Simulation summary

pyrite-type SnO2, (111)-oriented surface, outermost layer 3 O, subsurface Sn4O2
functional: r2SCAN
shift of the outer O atoms toward the vacuum, relative to the slab midplane: 0.06 Å